First-principles data

RPBE//r2SCAN+rVV10 run on OH-covered SiO2 (101) surface (α-cristobalite model) with 4.9 (Si-O)3Si-OH groups per nm², etch step (*CH2)(*O)2SiF + CH3F(g) → (*O)2SiF2 + *CH2(CH3) (CH3F breaking the Si-C back bond; CH2 in place of one of the site's O neighbours), 1.63 nm² cell (remark: r2SCAN+rVV10 missed its lab check on barriers) finished: reaction barrier with respect to the adsorbed reactant = 3.46 eV, transition state energy with respect to the separated reactants = 3.41 eV